Compound; Space group; Case; Method; Remark; Result
FInSe; C2/m; -; SevenNet-l3i5+D3(BJ) (machine-learned potential); without LO-TO splitting; highest zone-center phonon 337 cm-1
NaSc2BiO6; R3; at 8 GPa; HSE06; -; volume 12.0 Å³/atom
MgPb₃S₃Se; R3m; -; PBEsol; without LO-TO splitting; highest zone-center phonon 266 cm-1
AuCsS₃; C2/c; -; HSEsol; -; volume 28.9 Å³/atom
C₂In₂TaTi₃; P3m1; -; HSE06; -; density of states within about 0.2 eV of the Fermi level 0.230 states/eV per atom
BaMgPd2Zn2; P-3m1; -; PET-OMat-S (machine-learned potential); -; lowest optical phonon at the zone centre (negative if imaginary) 60.03 cm⁻¹
GaVZn₂; P4/mmm; -; PBEsol; -; volume 13.5 Å³/atom
SrHN; Pnma; -; r2SCAN; -; "lowest optical phonon at the zone centre (negative if imaginary) 84.64 cm⁻¹; mean electronic relative permittivity 4.275; long-wavelength refractive index (mean over directions) 2.068"